PET-OMat-S (machine-learned potential) run on Pb3CoSc3Ge2 (space group P-62m) finished: lowest optical-branch frequency at the BZ center (negative for an imaginary mode) = -29.46 1/cm
DFT-PBEsol run on NiCoZr2Si2 (space group C2/m) finished: lowest optical-branch frequency at the BZ center (negative for an imaginary mode) = 161.1 1/cm
DFT-PBEsol run on AgLaCa (space group I4mm) finished: lowest optical-branch frequency at the BZ center (negative for an imaginary mode) = 87.63 1/cm
hybrid DFT (HSE06) run on AlHf7N2 (space group Fm-3m) finished: lowest optical-branch frequency at the BZ center (negative for an imaginary mode) = 49.74 1/cm
PET-OMat-S (machine-learned potential) run on MoLi2NaO4 (space group I-42m) (remark: doubtful: it relaxed to a cell whose proportions differ from the given one's by over 8%) finished: lowest optical-branch frequency at the BZ center (negative for an imaginary mode) = 143.8 1/cm
r²SCAN+D3(BJ) run on C2H4P4 (space group Cc), at p = 3 GPa finished: lowest optical-branch frequency at the BZ center (negative for an imaginary mode) = 50.21 1/cm
rVV10 run on HfTaSe4 (space group P-3m1) finished: lowest optical-branch frequency at the BZ center (negative for an imaginary mode) = 15.96 1/cm
DFT (r2SCAN) run on YPd2Sn2 (space group P4/nmm) finished: lowest optical-branch frequency at the BZ center (negative for an imaginary mode) = 31.12 1/cm